Hf3TiS4Se4 (Pm, no. 6)
functional: rVV10
lowest ω_opt(Γ) (< 0 if imaginary): -81.61 cm⁻¹

TaPt(001) surface (Pmma, no. 51), d_slab = 9.9 Å
functional: rev-vdW-DF2
work function φ: 4.4 eV

W2MoAl3N6 (P3m1)
functional: r2SCAN
remark: doubtful: the cell's symmetry or starting geometry may have kept it from a lower structure
D(E) averaged from about 0.4 eV below to about 0.4 eV above EF: 0.280 states/eV per atom
spin polarization P close to the Fermi level: -26.50 %
largest single-site spin moment (m_max): 0.333 Bohr magnetons

BaV2O6 (C222, no. 21), substitutional P on the O site (site 1 of 5), 1 out of 18
functional: PBEsol
total spin magnetic moment of the cell: 1 Bohr magnetons
largest single-site spin moment (m_max): 0.415 Bohr magnetons

Cd4AsSe2I (I-42m, no. 121)
functional: r2SCAN
volume per atom: 31 Å3/atom

Cu3Au-type VIr3
functional: optB86b-vdW
D(E) averaged from about 0.4 eV below to about 0.4 eV above EF: 0.677 states/eV per atom

Na2Li2MgZnTe4 (Cm)
functional: LDA
electron effective mass m*: 0.15 m₀

Ca6Pt5Au (Immm), (001) surface, 22.0 Å film
functional: PBEsol
surface formation energy: 0.9 J/m^2

HfZrCl8 (P2, no. 3)
functional: r2SCAN+D3(BJ)
remark: doubtful
electron effective mass m*: 6.00 m₀

Ca2Zn4GeSi3 (P-4m2), neutral Zn vacancy (site 1 of 3), 30-atom cell
functional: r2SCAN
average outward movement of the atoms coordinating the defect site: -0.042 Å
largest displacement magnitude among host-lattice atoms: 0.100 Å

HgZn2SSe2 (Pm, no. 6), neutral O interstitial defect, 24 atoms per supercell
functional: PBE0
calculated widest gap in the density of states around EF: 2.483 eV
calculated electronic gap between occupied and empty levels: 2.483 eV

Ti3Au4 (I4/mmm, no. 139)
functional: HSEsol
D(E) averaged from about 0.2 eV below to about 0.2 eV above EF: 0.333 states/eV per atom
spin polarization P close to the Fermi level: 0.35 %
largest single-site spin moment (m_max): 0.637 Bohr magnetons

YHfB4 (P-3m1, no. 164)
functional: HSE06
D(E) averaged from about 0.4 eV below to about 0.4 eV above EF: 0.188 states/eV per atom

Sb2AsS2 (C2/m, no. 12), substitutional Pd on the S site (3-fold site), 1 out of 12
functional: rVV10
D(E) averaged from about 0.4 eV below to about 0.4 eV above EF: 0.087 states/eV per atom

Sc2In2GaN5 (Immm), (010) surface, 4.6 Å film
functional: optB88-vdW
calculated bandgap energy: 0.9 eV

LaCo3CuC (P6/mmm, no. 191), substitutional B on the C site, 1 out of 6
functional: r2SCAN
cell parameter a: 5.108 Å
unit cell dimension c: 6.684 Å
avg. dopant–NN distance (6 neighbors): 1.998 Å
change in cell volume per atom: 0.451 %

Fe2Co5Pt (R3m, no. 160)
functional: BEEF-vdW
D(E) averaged from about 0.4 eV below to about 0.4 eV above EF: 1.081 states/eV per atom
spin polarization P close to the Fermi level: -63.04 %
largest single-site spin moment (m_max): 2.544 Bohr magnetons

Ga3Al2P4Sb (R3m)
functional: HISS
calculated bandgap energy: 0.9 eV

Al3NAsSb (Cm, no. 8)
functional: PBEsol
cell parameter a: 14.34 Å
unit-cell parameter b: 3.665 Å
unit cell dimension c: 9.152 Å

TaPd5Zn4(110) surface (P4/mmm, no. 123), d_slab = 6.0 Å
functional: r2SCAN
surface formation energy: 1.7 J/m^2

TaIr2Ga (P4/mmm), neutral Ta vacancy, 32-atom cell
functional: TM
D(E) averaged from about 0.4 eV below to about 0.4 eV above EF: 0.442 states/eV per atom

NbW4Mo5 (P4/mmm), (101) surface, 9.3 Å film
functional: PBEsol
surface formation energy: 3.8 J/m^2

Y5AuTe4, (001) surface slab, approximately 9 Å thick, indexed in the ordered unit cell, with Gd on the outermost Y sites
functional: HISS
remark: doubtful: this k-mesh is coarse for a metal
work function φ: 2.9 eV

Ta6NbCo6(10-11) surface (R-3m, no. 166), d_slab = 4.2 Å
functional: PBEsol
D(E) averaged from about 0.2 eV below to about 0.2 eV above EF: 1.247 states/eV per atom
spin polarization P close to the Fermi level: -1.99 %
largest single-site spin moment (m_max): 0.592 Bohr magnetons

Y4RuNi3 (P4/mmm, no. 123)
functional: SOGGA
calculated bandgap energy: 0.0 eV

Co4AgAl5 (P4/mmm), Cu substituting for Ag, 1 in 4
functional: r2SCAN
remark: doubtful
ΔE_sub: -0.6 eV

Pd2B (Pnnm), Mg substituting for Pd, 1 in 16
functional: HSEsol
D(E) averaged from about 0.4 eV below to about 0.4 eV above EF: 0.199 states/eV per atom

La2Au6Al (P-3m1), (11-20) surface, 6.3 Å film
functional: r2SCAN+SOC
calculated bandgap energy: 0.0 eV

MnNiS4 (Imma, no. 74)
functional: PBEsol+SOC
remark: not the ground state
D(E) averaged from about 0.4 eV below to about 0.4 eV above EF: 0.423 states/eV per atom
largest single-site spin moment (m_max): 2.741 Bohr magnetons
maximum on-site orbital magnetic moment (absolute value): 0.003 Bohr magnetons

In3GaAl2P6 (Pm, no. 6), neutral P-on-Al antisite defect (site 1 of 2), 24 atoms per supercell
functional: HSE06
calculated widest gap in the density of states around EF: 0.423 eV
calculated electronic gap between occupied and empty levels: 0.275 eV

SrMg2InGe (I4mm, no. 107), substitutional Pb on the Mg site, 1 out of 10
functional: r2SCAN
ΔE_sub: 0.9 eV

Rh2Si(100) surface (Pnma, no. 62), d_slab = 10.7 Å
functional: r2SCAN
work function φ: 4.4 eV